First-principles data

## cubic Fe13Ge3 (#221), (001) plane strained biaxially by +1.5%
HISS results
magnetization M: 2.25 μB per atom

## rhombohedral MgCrCl6 (#148)
DFT (PBEsol) results
magnetization M: 0.25 μB per atom